First-principles data

tetragonal IrPt$_{4}$ (No. 87) by vdW-DF-cx -> calculated bandgap 0.0 eV
orthorhombic ordered Cd$_{0.2}$Zn$_{0.8}$Te (No. 44) by r2SCAN -> density 5.638 g/cc, mean nearest-neighbor separation 2.664 Å, lattice parameter a 4.380 Å, b lattice parameter 21.95 Å, c lattice constant 6.201 Å, Cd-site bond length averaged over the 4 nearest neighbours 2.813 Å